Relaxed structures from a DFT study of Hf on Si's site at the 90° Shockley partial in Si (Fd-3m)

They can include metastable forms and reference structures, such as a clean host or a free molecule. Learned potentials proposed many of the starting structures, and made any amorphous part.

The defect in the dipole's cell (HfSi575, charge +2), relaxed in r2SCAN:
576
Lattice="18.8602 -18.9094 0.0129 21.0645 18.9094 -0.0214 0 0 15.3992" pbc="T T T"
Si 21.827 -15.349 0.016
Si 21.734 -12.989 0.014
Si 17.281 -12.209 0.011
Si 23.921 -12.161 0.016
Si 10.545 -9.874 0.01
Si 17.256 -9.842 0.012
Si 23.898 -9.817 0.016
Si 19.483 -9.057 0.015
Si 19.517 -6.695 0.02
Si 26.132 -6.696 0.019
Si 8.265 -5.884 0.006
Si 15.069 -5.902 0.009
Si 21.743 -5.905 0.021
Si 28.343 -5.929 0.042
Si 15.169 -3.534 0.012
Si 21.852 -3.547 0.026
Si 3.684 -2.755 0.012
Si 17.443 -2.762 0.016
Si 24.085 -2.756 0.025
Si 17.739 -0.411 0.024
Si 24.285 -0.397 0.045
Si 1.08 0.397 0.012
Si 19.976 0.396 0.014
Si 20.259 2.747 0.018
Si 26.976 2.746 0.024
Si 7.338 2.791 0.003
Si 13.745 2.891 0.024
Si 29.318 3.396 0.016
Si 22.506 3.545 0.021
Si 15.956 3.597 0.016
Si 29.352 5.805 0.009
Si 16.021 5.932 0.015
Si 22.62 5.906 0.012
Si 31.597 6.629 -0.013
Si 18.23 6.706 0.009
Si 24.862 6.682 0.015
Si 11.646 9.063 -0.002
Si 18.254 9.054 0.005
Si 24.897 9.05 0.004
Si 13.862 9.8 0.032
Si 20.462 9.849 -0.001
Si 27.133 9.829 0.009
Si 20.428 12.207 -0.01
Si 27.109 12.206 -0.004
Si 22.638 12.996 -0.01
Si 22.537 15.357 -0.018
Si 28.401 -3.582 0.068
Si 30.61 -2.857 0.147
Si 3.345 -0.396 0.072
Si 7.629 0.427 0.072
Si 26.498 0.43 0.116
Si 13.846 12.127 0.064
Si 13.35 0.609 0.271
Si 31.108 -0.594 0.604
Si 11.134 0.614 1.261
Si 33.312 -0.6 1.627
Si 11.723 -3.427 1.809
Si 10.577 2.865 1.766
Si 16.311 -16.148 1.921
Si 18.517 -15.348 1.933
Si 18.415 -12.989 1.933
Si 25.022 -12.958 1.927
Si 13.889 -12.26 1.928
Si 20.625 -12.201 1.936
Si 13.89 -9.867 1.925
Si 20.594 -9.842 1.937
Si 27.188 -9.818 1.917
Si 16.129 -9.067 1.939
Si 29.408 -9.096 1.935
Si 9.433 -9.043 1.936
Si 22.803 -9.044 1.942
Si 29.407 -6.775 1.947
Si 16.166 -6.69 1.945
Si 22.833 -6.692 1.945
Si 9.439 -6.638 1.927
Si 18.411 -5.912 1.946
Si 25.048 -5.91 1.941
Si 11.69 -5.827 1.869
Si 4.837 -3.532 1.941
Si 33.751 -2.885 1.907
Si 14.06 -2.705 1.916
Si 37.696 0.401 1.872
Si 16.97 2.746 1.945
Si 4.073 2.762 1.931
Si 32.721 3.377 1.907
Si 19.193 3.541 1.946
Si 6.227 3.607 1.906
Si 12.712 3.726 1.928
Si 32.713 5.794 1.908
Si 19.302 5.898 1.936
Si 25.978 5.897 1.946
Si 12.736 6.034 1.938
Si 28.249 6.626 1.949
Si 14.957 6.722 1.943
Si 21.523 6.697 1.936
Si 8.343 6.767 1.87
Si 28.27 9.029 1.931
Si 21.561 9.059 1.927
Si 17.161 9.842 1.929
Si 23.785 9.848 1.926
Si 17.126 12.188 1.919
Si 23.762 12.215 1.918
Si 19.319 12.989 1.915
Si 25.985 13.011 1.919
Si 19.213 15.342 1.898
Si 21.402 16.145 1.903
Si 21.071 18.504 1.902
Si 31.607 -6.024 2.013
Si 25.136 -3.557 1.953
Si 18.518 -3.548 1.954
Si 20.766 -2.755 1.951
Si 27.348 -2.784 1.985
Si 7.063 -2.706 1.953
Si 14.53 -0.376 2.019
Si 20.986 -0.397 1.968
Si 27.57 -0.425 1.981
Si 4.477 0.414 1.993
Si 16.749 0.392 1.976
Si 23.222 0.41 1.96
Si 30.37 2.638 2.009
Si 23.596 2.755 1.95
Si 25.882 3.531 1.965
Si 14.964 9.048 1.951
Si 31.586 -3.7 2.068
Si 6.789 -0.341 2.105
Si 29.788 0.329 2.285
Si 11.235 -0.343 3.467
Si 34.275 0.342 3.62
Si 9.469 3.682 3.701
Si 15.06 -13.009 3.848
Si 26.09 -9.07 3.848
Si 12.777 -9.033 3.843
Si 12.795 -6.633 3.825
Si 10.662 -2.65 3.756
Si 36.577 -0.413 3.754
Si 1.095 0.404 3.828
Si 33.985 2.704 3.801
Si 13.685 2.78 3.836
Si 36.208 3.533 3.818
Si 9.449 6.007 3.772
Si 31.607 6.635 3.842
Si 18.247 9.033 3.848
Si 27.152 9.868 3.845
Si 20.423 12.196 3.84
Si 27.151 12.259 3.839
Si 22.63 12.987 3.84
Si 22.524 15.346 3.829
Si 18.116 16.148 3.82
Si 19.64 -16.145 3.858
Si 21.831 -15.344 3.866
Si 21.729 -12.991 3.862
Si 17.284 -12.214 3.856
Si 23.924 -12.195 3.861
Si 10.548 -9.87 3.856
Si 17.261 -9.848 3.859
Si 23.889 -9.85 3.863
Si 19.486 -9.062 3.862
Si 19.522 -6.7 3.866
Si 26.095 -6.74 3.864
Si 28.31 -6.038 3.866
Si 15.056 -5.873 3.868
Si 21.745 -5.905 3.869
Si 8.327 -5.802 3.86
Si 28.333 -3.73 3.884
Si 34.822 -3.61 3.853
Si 15.13 -3.496 3.879
Si 21.85 -3.548 3.873
Si 8.314 -3.388 3.852
Si 3.663 -2.764 3.856
Si 24.073 -2.756 3.874
Si 17.423 -2.748 3.883
Si 3.329 -0.405 3.861
Si 24.284 -0.399 3.872
Si 13.431 0.422 3.912
Si 19.96 0.399 3.922
Si 26.502 0.38 3.87
Si 26.981 2.711 3.9
Si 20.263 2.751 3.876
Si 7.293 2.893 3.858
Si 15.906 3.538 3.866
Si 22.509 3.552 3.874
Si 29.354 5.827 3.904
Si 16.002 5.887 3.862
Si 22.625 5.915 3.863
Si 18.213 6.681 3.859
Si 24.868 6.703 3.863
Si 11.644 6.77 3.859
Si 11.642 9.091 3.866
Si 24.911 9.076 3.852
Si 13.865 9.803 3.876
Si 20.453 9.837 3.851
Si 13.853 12.127 3.898
Si 16.03 12.955 3.85
Si 30.475 -2.879 3.998
Si 17.703 -0.396 3.951
Si 29.32 3.427 3.957
Si 7.7 0.603 4.122
Si 29.913 -0.627 4.486
Si 9.904 0.604 5.126
Si 27.727 -0.611 5.579
Si 10.445 2.848 5.634
Si 11.713 -3.435 5.742
Si 33.452 -0.423 5.65
Si 37.701 0.398 5.68
Si 8.357 6.748 5.722
Si 19.225 15.347 5.745
Si 21.103 18.512 5.729
Si 16.297 -16.152 5.769
Si 18.507 -15.356 5.782
Si 18.409 -12.995 5.785
Si 25.02 -12.943 5.8
Si 13.941 -12.204 5.774
Si 20.62 -12.208 5.788
Si 13.916 -9.828 5.766
Si 20.587 -9.85 5.79
Si 27.195 -9.826 5.769
Si 22.796 -9.059 5.787
Si 29.404 -9.064 5.801
Si 9.432 -9.042 5.781
Si 16.151 -9.048 5.782
Si 16.184 -6.68 5.783
Si 22.82 -6.71 5.794
Si 29.405 -6.741 5.81
Si 9.438 -6.642 5.782
Si 31.616 -6.012 5.827
Si 18.429 -5.907 5.791
Si 25.031 -5.94 5.79
Si 11.685 -5.832 5.763
Si 25.097 -3.602 5.799
Si 4.821 -3.548 5.775
Si 18.539 -3.547 5.797
Si 27.306 -2.891 5.792
Si 20.79 -2.751 5.803
Si 33.718 -2.79 5.755
Si 7.033 -2.707 5.768
Si 14.02 -2.698 5.827
Si 21.066 -0.399 5.823
Si 4.313 0.407 5.816
Si 23.305 0.409 5.819
Si 16.953 2.743 5.799
Si 4.074 2.773 5.78
Si 23.6 2.76 5.8
Si 19.184 3.538 5.796
Si 25.871 3.539 5.801
Si 32.863 3.512 5.761
Si 6.235 3.629 5.802
Si 12.657 3.582 5.762
Si 12.703 5.928 5.771
Si 19.297 5.899 5.788
Si 25.973 5.907 5.79
Si 32.785 5.886 5.761
Si 14.923 6.673 5.783
Si 21.523 6.692 5.787
Si 28.225 6.687 5.79
Si 14.952 9.007 5.785
Si 21.56 9.055 5.778
Si 28.258 9.067 5.776
Si 17.154 9.809 5.771
Si 23.784 9.842 5.778
Si 17.135 12.153 5.757
Si 23.756 12.207 5.767
Si 19.319 12.987 5.761
Si 25.979 12.996 5.765
Si 21.415 16.149 5.753
Si 31.595 -3.687 5.864
Si 6.523 -0.374 5.882
Si 16.579 0.402 5.873
Si 30.638 2.687 5.854
Si 14.26 -0.337 5.962
Si 31.273 0.376 6.069
Si 9.811 -0.374 7.313
Si 34.831 -3.638 7.648
Si 10.413 -2.681 7.599
Si 36.731 -0.408 7.638
Si 26.803 0.359 7.588
Si 34.524 0.372 7.564
Si 9.464 3.674 7.592
Si 9.439 5.997 7.649
Si 19.633 -16.147 7.712
Si 21.827 -15.348 7.717
Si 15.07 -12.992 7.705
Si 21.734 -12.988 7.715
Si 17.292 -12.2 7.712
Si 23.922 -12.161 7.716
Si 10.553 -9.854 7.708
Si 17.264 -9.833 7.713
Si 23.9 -9.816 7.716
Si 19.49 -9.05 7.716
Si 12.789 -9.047 7.693
Si 26.109 -9.036 7.695
Si 12.819 -6.663 7.675
Si 19.527 -6.687 7.722
Si 26.134 -6.695 7.713
Si 8.265 -5.882 7.707
Si 15.074 -5.896 7.71
Si 21.756 -5.897 7.722
Si 28.347 -5.932 7.734
Si 28.403 -3.587 7.742
Si 8.188 -3.509 7.697
Si 15.173 -3.529 7.713
Si 21.872 -3.536 7.733
Si 3.685 -2.756 7.715
Si 17.447 -2.758 7.72
Si 24.113 -2.743 7.729
Si 17.746 -0.409 7.734
Si 24.475 -0.399 7.684
Si 1.077 0.398 7.72
Si 19.988 0.396 7.729
Si 20.264 2.748 7.723
Si 27.038 2.722 7.685
Si 34.018 2.709 7.687
Si 7.337 2.791 7.703
Si 13.742 2.892 7.724
Si 22.512 3.545 7.725
Si 29.339 3.486 7.695
Si 15.952 3.599 7.718
Si 36.228 3.551 7.687
Si 16.019 5.934 7.715
Si 22.622 5.906 7.715
Si 29.361 5.868 7.693
Si 11.644 6.742 7.692
Si 18.228 6.708 7.71
Si 24.865 6.682 7.719
Si 31.615 6.658 7.683
Si 11.643 9.067 7.7
Si 18.254 9.056 7.704
Si 24.898 9.051 7.707
Si 13.868 9.782 7.705
Si 27.132 9.834 7.709
Si 20.461 9.851 7.7
Si 13.859 12.102 7.71
Si 20.428 12.209 7.691
Si 27.108 12.21 7.697
Si 16.039 12.933 7.67
Si 22.638 12.999 7.692
Si 22.537 15.359 7.685
Si 18.124 16.136 7.666
Si 30.616 -2.871 7.819
Si 3.343 -0.396 7.776
Si 7.626 0.427 7.772
Si 13.343 0.61 7.973
Si 31.175 -0.616 8.214
Si 11.13 0.615 8.962
Si 33.34 -0.618 9.311
Si 11.722 -3.426 9.509
Si 10.574 2.866 9.467
Si 16.312 -16.146 9.631
Si 18.519 -15.345 9.637
Si 18.417 -12.986 9.636
Si 25.022 -12.956 9.627
Si 13.903 -12.242 9.629
Si 20.628 -12.196 9.638
Si 13.898 -9.853 9.626
Si 20.601 -9.835 9.638
Si 27.188 -9.817 9.616
Si 16.136 -9.058 9.639
Si 29.404 -9.085 9.641
Si 9.435 -9.04 9.638
Si 22.812 -9.034 9.642
Si 29.408 -6.759 9.648
Si 16.173 -6.682 9.646
Si 22.849 -6.679 9.646
Si 9.439 -6.636 9.628
Si 18.42 -5.906 9.646
Si 25.072 -5.894 9.641
Si 11.691 -5.825 9.57
Si 4.836 -3.533 9.644
Si 33.778 -2.905 9.586
Si 14.058 -2.703 9.616
Si 21.07 -0.397 9.647
Si 27.695 -0.387 9.631
Si 23.354 0.393 9.615
Si 37.694 0.402 9.603
Si 23.629 2.746 9.639
Si 4.073 2.763 9.632
Si 16.968 2.751 9.646
Si 32.755 3.421 9.601
Si 19.192 3.545 9.645
Si 25.92 3.493 9.637
Si 6.227 3.609 9.607
Si 12.71 3.727 9.629
Si 32.73 5.826 9.606
Si 19.3 5.902 9.636
Si 25.994 5.873 9.633
Si 12.734 6.036 9.638
Si 28.254 6.637 9.648
Si 14.954 6.728 9.641
Si 21.523 6.698 9.636
Si 8.343 6.768 9.57
Si 28.27 9.035 9.631
Si 14.961 9.055 9.644
Si 21.561 9.061 9.628
Si 17.16 9.843 9.627
Si 23.785 9.848 9.627
Si 17.124 12.188 9.617
Si 23.761 12.215 9.62
Si 19.317 12.99 9.615
Si 25.985 13.009 9.623
Si 19.21 15.343 9.603
Si 21.4 16.146 9.608
Si 21.071 18.505 9.617
Si 31.638 -6.105 9.664
Si 31.647 -3.81 9.669
Si 18.528 -3.541 9.655
Si 25.176 -3.536 9.66
Si 27.411 -2.759 9.682
Si 7.062 -2.706 9.654
Si 20.781 -2.749 9.651
Si 14.526 -0.374 9.718
Si 4.476 0.414 9.696
Si 16.744 0.396 9.675
Si 30.408 2.757 9.66
Si 6.788 -0.341 9.806
Si 30.023 0.454 9.868
Si 11.233 -0.343 11.167
Si 34.202 0.315 11.358
Si 9.469 3.682 11.402
Si 26.105 -9.052 11.55
Si 12.777 -9.032 11.544
Si 12.795 -6.633 11.525
Si 10.661 -2.651 11.457
Si 36.532 -0.417 11.468
Si 1.097 0.406 11.538
Si 33.962 2.689 11.511
Si 13.685 2.781 11.534
Si 36.191 3.524 11.523
Si 9.449 6.008 11.473
Si 31.607 6.636 11.544
Si 24.915 9.065 11.547
Si 20.418 12.197 11.542
Si 27.152 12.253 11.543
Si 22.627 12.987 11.542
Si 22.519 15.346 11.533
Si 18.105 16.148 11.522
Si 19.641 -16.142 11.562
Si 21.833 -15.34 11.567
Si 15.053 -13.015 11.551
Si 21.733 -12.984 11.563
Si 17.279 -12.217 11.558
Si 23.93 -12.185 11.562
Si 10.55 -9.87 11.558
Si 17.26 -9.849 11.559
Si 23.899 -9.835 11.564
Si 19.487 -9.061 11.562
Si 19.527 -6.698 11.566
Si 26.117 -6.713 11.569
Si 28.338 -5.993 11.587
Si 15.056 -5.872 11.567
Si 21.753 -5.902 11.569
Si 8.327 -5.805 11.561
Si 28.426 -3.664 11.606
Si 34.813 -3.617 11.56
Si 15.13 -3.495 11.577
Si 21.861 -3.544 11.572
Si 8.314 -3.389 11.553
Si 30.708 -3.004 11.618
Si 3.66 -2.765 11.559
Si 24.093 -2.756 11.574
Si 17.423 -2.746 11.578
Si 3.33 -0.405 11.565
Si 17.721 -0.396 11.634
Si 24.361 -0.408 11.57
Si 13.428 0.423 11.61
Si 19.989 0.396 11.588
Si 26.605 0.367 11.609
Si 20.272 2.749 11.566
Si 27.011 2.714 11.596
Si 7.293 2.893 11.558
Si 15.903 3.546 11.566
Si 22.521 3.544 11.558
Si 29.357 5.828 11.601
Si 15.997 5.898 11.565
Si 22.631 5.909 11.555
Si 18.211 6.685 11.559
Si 24.877 6.688 11.551
Si 11.644 6.771 11.559
Si 18.243 9.037 11.551
Si 11.641 9.093 11.566
Si 13.867 9.801 11.579
Si 20.451 9.838 11.552
Si 27.155 9.86 11.551
Si 13.853 12.123 11.602
Si 16.03 12.95 11.551
Si 29.339 3.431 11.655
Si 7.702 0.603 11.821
Hf 29.252 -0.908 11.907
Si 9.905 0.605 12.827
Si 10.446 2.849 13.334
Si 11.713 -3.437 13.441
Si 33.267 -0.453 13.362
Si 37.678 0.391 13.383
Si 8.357 6.749 13.422
Si 21.088 18.511 13.43
Si 16.286 -16.157 13.471
Si 18.499 -15.359 13.483
Si 18.406 -12.996 13.485
Si 25.021 -12.942 13.5
Si 13.918 -12.227 13.475
Si 20.619 -12.207 13.489
Si 13.905 -9.845 13.467
Si 20.589 -9.847 13.49
Si 27.195 -9.826 13.471
Si 16.142 -9.058 13.481
Si 22.8 -9.052 13.488
Si 29.402 -9.064 13.5
Si 9.431 -9.049 13.484
Si 16.178 -6.687 13.482
Si 22.828 -6.7 13.496
Si 29.411 -6.738 13.526
Si 9.437 -6.648 13.483
Si 18.423 -5.912 13.488
Si 25.043 -5.925 13.495
Si 11.683 -5.834 13.463
Si 18.534 -3.551 13.49
Si 25.129 -3.583 13.494
Si 4.821 -3.549 13.475
Si 20.784 -2.753 13.495
Si 27.333 -2.803 13.534
Si 33.711 -2.791 13.463
Si 7.033 -2.708 13.468
Si 14.02 -2.699 13.524
Si 21.061 -0.401 13.5
Si 4.318 0.409 13.516
Si 23.296 0.41 13.49
Si 30.589 2.575 13.546
Si 16.955 2.744 13.493
Si 4.076 2.775 13.48
Si 23.598 2.76 13.493
Si 19.188 3.536 13.487
Si 25.869 3.533 13.494
Si 32.808 3.46 13.466
Si 6.237 3.63 13.502
Si 12.659 3.581 13.461
Si 32.759 5.847 13.463
Si 12.704 5.927 13.47
Si 19.299 5.897 13.483
Si 25.973 5.9 13.486
Si 14.921 6.684 13.489
Si 21.525 6.689 13.48
Si 28.23 6.662 13.501
Si 14.946 9.022 13.5
Si 28.261 9.049 13.482
Si 21.56 9.052 13.474
Si 17.151 9.813 13.476
Si 23.785 9.836 13.472
Si 17.126 12.156 13.466
Si 23.756 12.203 13.464
Si 19.312 12.988 13.464
Si 25.979 12.994 13.465
Si 19.211 15.347 13.45
Si 21.404 16.148 13.456
Si 31.628 -6.04 13.555
Si 31.61 -3.73 13.609
Si 6.526 -0.374 13.581
Si 16.587 0.401 13.557
Si 27.542 -0.455 13.69
Si 14.264 -0.338 13.655
Si 30.97 0.185 13.726
Si 9.813 -0.375 15.013
Si 34.449 0.346 15.226
Si 10.414 -2.682 15.298
Si 36.679 -0.413 15.326
Si 9.466 3.674 15.292
Si 9.441 5.998 15.348
Si 19.634 -16.148 15.408
Si 15.058 -13.005 15.404
Si 12.781 -9.06 15.393
Si 26.107 -9.037 15.396
Si 12.814 -6.673 15.374
Si 34.808 -3.632 15.367
Si 8.189 -3.51 15.396
Si 33.99 2.685 15.384
Si 36.203 3.537 15.385
Si 11.647 6.739 15.389
Si 16.03 12.939 15.382
Si 18.106 16.136 15.372
